Simulation summary

We ran GGA-PBE on a Zr substitutional on Ti (Zr(Ti)) in LiTiO2 in I41/amd (1 in 8) and found that its density of electronic states g(E) within roughly 0.4 eV on either side of the Fermi level is 0.313 states/eV per atom.

When a W substitutional on Nb (W(Nb)) in HfNbN2 in P-6m2 (25% W) is calculated with GGA-PBE, the density of electronic states g(E) within roughly 0.4 eV on either side of the Fermi level is 0.354 states/eV per atom.

We ran r²SCAN on Cu3Sn in P63/mmc and found that its density of electronic states g(E) within roughly 0.4 eV on either side of the Fermi level is 0.248 states/eV per atom.

We ran GGA-PBE on neutral interstitial H (H(i)) in fcc Ni (27-atom cell) and found that its density of electronic states g(E) within roughly 0.4 eV on either side of the Fermi level is 1.485 states/eV per atom and its largest atomic spin magnetic moment is 0.665 μ_B.

We ran AM05 on a neutral vacancy on the Si sublattice (V(Si)) (next to 4 Si and 8 Ti) in ordered TiSi0.75Ge0.25 in Fmmm (32-atom cell) and found that its density of electronic states g(E) within roughly 0.4 eV on either side of the Fermi level is 0.732 states/eV per atom.

We ran GGA-PBEsol on Sb substituting for As in rock-salt SnAs in Fm-3m (6.25% Sb) and found that its density of electronic states g(E) within roughly 0.4 eV on either side of the Fermi level is 0.364 states/eV per atom.

When a Bi substitutional on Ti (Bi(Ti)) in Ti2HfCN2 in Immm (25% Bi) is calculated with DFT-LDA, the density of electronic states g(E) within roughly 0.4 eV on either side of the Fermi level is 0.376 states/eV per atom.

We ran GGA-PBEsol on In3AsSb2 in P-3m1 and found that its density of electronic states g(E) within roughly 0.4 eV on either side of the Fermi level is 0.485 states/eV per atom.

When a neutral Cr-on-Ta antisite defect (Cr(Ta)) in HfTaCr4N6 in P3m1 (48-atom cell) is calculated with GGA-PBE (remark: not the ground state), the density of electronic states g(E) within roughly 0.4 eV on either side of the Fermi level is 0.550 states/eV per atom, the spin polarization near EF is 26.47 %, the total spin magnetic moment of the cell is 32.99 μ_B and the largest atomic spin magnetic moment is 1.749 μ_B.

We ran GGA-PBE on Hf2Nb4B3C2 in C2 and found that its density of electronic states g(E) within roughly 0.4 eV on either side of the Fermi level is 0.366 states/eV per atom and its Hf2Nb4C5–Hf2Nb4B5 mixing energy (C2 endmembers as reference) is -6.837 meV/atom.

When NbMoSe4 in Pmma is calculated with rVV10 (remark: doubtful), the density of electronic states g(E) within roughly 0.4 eV on either side of the Fermi level is 0.520 states/eV per atom.

When a P substitutional on Te (P(Te)) (site 1 of 3) in TiMoSeTe3 in P3m1 (1 in 12) is calculated with rev-vdW-DF2, the density of electronic states g(E) within roughly 0.4 eV on either side of the Fermi level is 0.443 states/eV per atom.

We ran GGA-PBEsol on CoCu2Al3 in P4/mmm and found that its density of electronic states g(E) within roughly 0.4 eV on either side of the Fermi level is 0.345 states/eV per atom, its spin polarization near EF is -5.68 % and its largest atomic spin magnetic moment is 0.482 μ_B.

When Zn at a substitutional site (Zn(Ru)) in fcc Ru (1 in 27) is calculated with GGA-PBE, the density of electronic states g(E) within roughly 0.4 eV on either side of the Fermi level is 0.995 states/eV per atom.

We ran GGA-PBEsol on an In substitutional on Si (In(Si)) (site 2 of 2) in SnSi2Ge3 in P3m1 (1 in 8) and found that its density of electronic states g(E) within roughly 0.4 eV on either side of the Fermi level is 0.133 states/eV per atom.

We ran GGA-PBE on Ge substituting for Al in Pt2CuAl in P4/mmm (1 in 8) and found that its density of electronic states g(E) within roughly 0.4 eV on either side of the Fermi level is 0.218 states/eV per atom.

We ran r²SCAN on LaIrGe3 in I4mm and found that its density of electronic states g(E) within roughly 0.4 eV on either side of the Fermi level is 0.299 states/eV per atom.

We ran rVV10 on a N substitutional on O (N(O)) (site 2 of 4) in CdSn5O6 in Pmm2 (16.7% N) and found that its density of electronic states g(E) within roughly 0.4 eV on either side of the Fermi level is 0.182 states/eV per atom.

When a S substitutional on C (S(C)) in TiTaCN in R3m (1 in 7) is calculated with r²SCAN, the density of electronic states g(E) within roughly 0.4 eV on either side of the Fermi level is 0.375 states/eV per atom.

We ran WC on CsKNO8Br in F222 (remark: doubtful: the average over energy may be far from the value at the Fermi level itself, and can even change the other way) and found that its density of electronic states g(E) within roughly 0.4 eV on either side of the Fermi level is 0.635 states/eV per atom.

We ran DFT-LDA on TaMoS4 in P-3m1 and found that its density of electronic states g(E) within roughly 0.4 eV on either side of the Fermi level is 0.323 states/eV per atom.

We ran PW91 on Fe2P-type Pd2Ge and found that its density of electronic states g(E) within roughly 0.4 eV on either side of the Fermi level is 0.229 states/eV per atom.

We ran GGA-PBEsol on ordered CoNiAl0.5In1.5 in I4mm and found that its density of electronic states g(E) within roughly 0.4 eV on either side of the Fermi level is 0.582 states/eV per atom, its spin polarization near EF is -6.22 %, its largest atomic spin magnetic moment is 0.673 μ_B and its CoNiIn2–CoNiAl2 mixing energy (P4/mmm endmembers as reference) is 43.84 meV/atom.

When a neutral vacancy on the Hf sublattice (V(Hf)) in HfZr2N3 in P-3m1 (36-atom cell) is calculated with GGA-PBE, the density of electronic states g(E) within roughly 0.4 eV on either side of the Fermi level is 0.281 states/eV per atom.